1. monoclinic Cd2AsP (P2_1/c, no. 14), temperature: 900, bands: hse06, carriers: electrons, doping: 19: AMSET without the carriers' screening of phonons (r2SCAN's bands fitted to HSE06's, with spin-orbit coupling) n-type Seebeck coefficient S (10¹⁹ cm⁻³, 900 K, AMSET) -424 μV/K, maximum n-type power factor at 900 K (AMSET) 38.6 μW/(cm K²), AMSET-calculated best-axis power factor (PF) at 900 K, maximized over electron concentration 41.7 μW/(cm K²), AMSET peak σS² along the most favourable axis divided by σS² along the least favourable axis at equal n-type doping and 900 K 1.2, peak n-type ZT at 900 K with an assumed lattice thermal conductivity 1.75
2. orthorhombic sodium silver antimonide NaAgSb2 (P2_12_12_1, no. 19): AMSET without the carriers' screening of phonons (r2SCAN's bands fitted to HSE06's, with spin-orbit coupling) n-type Seebeck coefficient S (10¹⁹ cm⁻³, 900 K, AMSET) -250 μV/K, 1/τ_POP (electrons, pure crystal, 900 K) 77.2 per ps, polar optical phonon (POP) fraction of intrinsic electron scattering at 900 K 93 %
3. orthorhombic Sb2Se2S (Pnma, no. 62), temperature: 900, bands: hse06, carriers: electrons, doping: 19: AMSET without the carriers' screening of phonons (r2SCAN's bands fitted to HSE06's, with spin-orbit coupling) n-type Seebeck coefficient S (10¹⁹ cm⁻³, 900 K, AMSET) -414 μV/K, maximum n-type power factor at 900 K (AMSET) 7.6 μW/(cm K²), AMSET-calculated best-axis power factor (PF) at 900 K, maximized over electron concentration 18.8 μW/(cm K²), AMSET peak σS² along the most favourable axis divided by σS² along the least favourable axis at equal n-type doping and 900 K 17.4, peak n-type ZT at 900 K with an assumed lattice thermal conductivity 0.54
4. hexagonal tungsten molybdenum telluride WMoTe4 (P-6m2, no. 187), temperature: 900, bands: hse06, carriers: electrons, doping: 19: AMSET without the carriers' screening of phonons (r2SCAN's bands fitted to HSE06's, with spin-orbit coupling) n-type Seebeck coefficient S (10¹⁹ cm⁻³, 900 K, AMSET) -531 μV/K, AMSET-calculated best-axis power factor (PF) at 900 K, maximized over electron concentration 84.4 μW/(cm K²), AMSET peak σS² along the most favourable axis divided by σS² along the least favourable axis at equal n-type doping and 900 K 3.1
5. wurtzite BeTe, temperature: 900, bands: hse06, carriers: electrons, doping: 19: AMSET without the carriers' screening of phonons (r2SCAN's bands fitted to HSE06's, with spin-orbit coupling) n-type Seebeck coefficient S (10¹⁹ cm⁻³, 900 K, AMSET) -540 μV/K, maximum n-type power factor at 900 K (AMSET) 104.4 μW/(cm K²), AMSET-calculated best-axis power factor (PF) at 900 K, maximized over electron concentration 121.8 μW/(cm K²), AMSET peak σS² along the most favourable axis divided by σS² along the least favourable axis at equal n-type doping and 900 K 1.7, peak n-type ZT at 900 K with an assumed lattice thermal conductivity 2.65
6. rhombohedral lithium lanthanum arsenide Li6LaAs3 (R-3m, no. 166), temperature: 900, bands: hse06, carriers: electrons, doping: 19: AMSET without the carriers' screening of phonons (r2SCAN's bands fitted to HSE06's, with spin-orbit coupling) n-type Seebeck coefficient S (10¹⁹ cm⁻³, 900 K, AMSET) -435 μV/K, maximum n-type power factor at 900 K (AMSET) 17.6 μW/(cm K²), AMSET-calculated best-axis power factor (PF) at 900 K, maximized over electron concentration 25.8 μW/(cm K²), AMSET peak σS² along the most favourable axis divided by σS² along the least favourable axis at equal n-type doping and 900 K 11.7, peak n-type ZT at 900 K with an assumed lattice thermal conductivity 0.85
7. InO (I4/mmm), temperature: 900, bands: hse06, carriers: electrons, doping: 19: AMSET without the carriers' screening of phonons (r2SCAN's bands fitted to HSE06's, with spin-orbit coupling) n-type Seebeck coefficient S (10¹⁹ cm⁻³, 900 K, AMSET) -224 μV/K, maximum n-type power factor at 900 K (AMSET) 4.2 μW/(cm K²), AMSET-calculated best-axis power factor (PF) at 900 K, maximized over electron concentration 6.5 μW/(cm K²), AMSET peak σS² along the most favourable axis divided by σS² along the least favourable axis at equal n-type doping and 900 K 2.2, peak n-type ZT at 900 K with an assumed lattice thermal conductivity 0.29
8. monoclinic lead copper oxide PbCu2O2 (C2/c, no. 15), temperature: 900, bands: hse06, carriers: electrons, doping: 19: AMSET without the carriers' screening of phonons (r2SCAN's bands fitted to HSE06's, with spin-orbit coupling) n-type Seebeck coefficient S (10¹⁹ cm⁻³, 900 K, AMSET) -339 μV/K, maximum n-type power factor at 900 K (AMSET) 4.6 μW/(cm K²), AMSET-calculated best-axis power factor (PF) at 900 K, maximized over electron concentration 6.4 μW/(cm K²), AMSET peak σS² along the most favourable axis divided by σS² along the least favourable axis at equal n-type doping and 900 K 2.3, peak n-type ZT at 900 K with an assumed lattice thermal conductivity 0.32